HSE06+SOC run on GaSb₀.₆₂₅As₀.₃₇₅–AlAs heterointerface on In₀.₁₄₅Al₀.₈₅₅As(110) finished: conduction band step from GaSb0.625As0.375 to AlAs = 0.0610 eV, valence band step from AlAs to GaSb0.625As0.375 = 1.31 eV, theoretical bandgap of GaSb0.625As0.375 = 0.578 eV, theoretical bandgap of AlAs = 1.95 eV
HSE06+SOC run on Cd₀.₆₂₅Zn₀.₃₇₅Se–Cd₀.₂₅Mg₀.₇₅S₀.₆₂₅Se₀.₃₇₅ heterointerface on InP(001) finished: conduction band step from Cd0.625Zn0.375Se to Cd0.25Mg0.75S0.625Se0.375 = 0.735 eV, valence band step from Cd0.25Mg0.75S0.625Se0.375 to Cd0.625Zn0.375Se = 0.796 eV, theoretical bandgap of Cd0.625Zn0.375Se = 1.62 eV, theoretical bandgap of Cd₀.₂₅Mg₀.₇₅S₀.₆₂₅Se₀.₃₇₅ = 3.15 eV
HSE06+SOC run on Si0.0625Ge0.9375/Si0.875Sn0.125 on Si0.375Ge0.625(001) finished: conduction band step from Si₀.₀₆₂₅Ge₀.₉₃₇₅ to Si₀.₈₇₅Sn₀.₁₂₅ = -0.432 eV, valence band step from Si₀.₈₇₅Sn₀.₁₂₅ to Si₀.₀₆₂₅Ge₀.₉₃₇₅ = 0.492 eV, theoretical bandgap of Si₀.₀₆₂₅Ge₀.₉₃₇₅ = 0.769 eV, theoretical bandgap of Si₀.₈₇₅Sn₀.₁₂₅ = 0.830 eV
HSE06+SOC run on InP₀.₂₅As₀.₇₅–InP₀.₆₂₅As₀.₃₇₅ heterointerface on InP(001) finished: conduction band step from InP0.25As0.75 to InP0.625As0.375 = 0.176 eV, valence band step from InP0.625As0.375 to InP0.25As0.75 = 0.210 eV, theoretical bandgap of InP0.25As0.75 = 0.570 eV, theoretical bandgap of InP0.625As0.375 = 0.956 eV
a dielectric-dependent hybrid+SOC run on β-Al₀.₅In₀.₂₅Ga₁.₂₅O₃–β-Al₁.₂₅In₀.₅Ga₀.₂₅O₃ heterointerface on β-Ga₂O₃(010) finished: conduction band step from β-Al₀.₅In₀.₂₅Ga₁.₂₅O₃ to β-Al₁.₂₅In₀.₅Ga₀.₂₅O₃ = 0.187 eV, theoretical bandgap of β-Al₀.₅In₀.₂₅Ga₁.₂₅O₃ = 5.17 eV, theoretical bandgap of β-Al₁.₂₅In₀.₅Ga₀.₂₅O₃ = 5.59 eV
HSE06+SOC run on Zn0.125Cd0.875Se/ZnSe0.1875Te0.8125 on Zn0.25Cd0.75Se(001) finished: conduction band step from Zn₀.₁₂₅Cd₀.₈₇₅Se to ZnSe₀.₁₈₇₅Te₀.₈₁₂₅ = 1.13 eV, valence band step from ZnSe₀.₁₈₇₅Te₀.₈₁₂₅ to Zn₀.₁₂₅Cd₀.₈₇₅Se = -0.696 eV, theoretical bandgap of Zn₀.₁₂₅Cd₀.₈₇₅Se = 1.44 eV, theoretical bandgap of ZnSe₀.₁₈₇₅Te₀.₈₁₂₅ = 1.87 eV
HSE06+SOC run on In0.5625Al0.25Ga0.1875As/Al0.0625Ga0.9375Sb on In0.6Ga0.4As(001) finished: conduction band step from In₀.₅₆₂₅Al₀.₂₅Ga₀.₁₈₇₅As to Al₀.₀₆₂₅Ga₀.₉₃₇₅Sb = 0.666 eV, valence band step from Al₀.₀₆₂₅Ga₀.₉₃₇₅Sb to In₀.₅₆₂₅Al₀.₂₅Ga₀.₁₈₇₅As = -0.926 eV, theoretical bandgap of In₀.₅₆₂₅Al₀.₂₅Ga₀.₁₈₇₅As = 0.954 eV, theoretical bandgap of Al₀.₀₆₂₅Ga₀.₉₃₇₅Sb = 0.694 eV
HSE06+SOC run on Ge₀.₉₃₇₅Si₀.₀₆₂₅–Ge₀.₂₁₈₇₅Si₀.₇₈₁₂₅ heterointerface on Si₀.₃₇₅Ge₀.₆₂₅(001) finished: conduction band step from Ge0.9375Si0.0625 to Ge0.21875Si0.78125 = -0.536 eV, valence band step from Ge0.21875Si0.78125 to Ge0.9375Si0.0625 = 0.555 eV, theoretical bandgap of Ge0.9375Si0.0625 = 0.769 eV, theoretical bandgap of Ge0.21875Si0.78125 = 0.789 eV
a dielectric-dependent hybrid+SOC run on β-Ga₁.₇₅Al₀.₂₅O₃–β-Ga₀.₅Al₁.₅O₃ heterointerface on β-Al₀.₇₅Ga₁.₂₅O₃(001) finished: conduction band step from β-Ga1.75Al0.25O3 to β-Ga0.5Al1.5O3 = 1.16 eV, theoretical bandgap of β-Ga1.75Al0.25O3 = 5.41 eV, theoretical bandgap of β-Ga0.5Al1.5O3 = 6.83 eV
HSE06+SOC run on InAs–GaSb heterointerface on GaSb(001) finished: conduction band step from InAs to GaSb = 0.881 eV, valence band step from GaSb to InAs = -0.555 eV, theoretical bandgap of InAs = 0.263 eV, theoretical bandgap of GaSb = 0.589 eV [experiment: the interface of GaSb with InAs: valence band offset = 0.51 eV (GaSb's edge is the higher, (001) face); the interface of InAs with GaSb: conduction band offset = 0.88 eV (GaSb's edge is the higher, 300 K)]
HSE06+SOC run on GaSb₀.₅As₀.₅–AlAs heterointerface on In₀.₀₁₂₅Al₀.₉₈₇₅As(110) finished: conduction band step from GaSb0.5As0.5 to AlAs = 0.0540 eV, valence band step from AlAs to GaSb0.5As0.5 = 1.24 eV, theoretical bandgap of GaSb0.5As0.5 = 0.701 eV, theoretical bandgap of AlAs = 1.99 eV
HSE06+SOC run on In₀.₃₁₂₅Ga₀.₆₈₇₅As₀.₇₅P₀.₂₅–Al₀.₅In₀.₅P heterointerface on GaAs(001) finished: conduction band step from In0.3125Ga0.6875As0.75P0.25 to Al0.5In0.5P = 0.298 eV, valence band step from Al0.5In0.5P to In0.3125Ga0.6875As0.75P0.25 = 0.740 eV, theoretical bandgap of In₀.₃₁₂₅Ga₀.₆₈₇₅As₀.₇₅P₀.₂₅ = 1.16 eV, theoretical bandgap of Al0.5In0.5P = 2.20 eV